First-principles data

crystal, space group, theory, total magnetic moment per atom [μB/atom]
ZrHg₃, "Pm3̄m, cubic", DFT (PBEsol), 0.00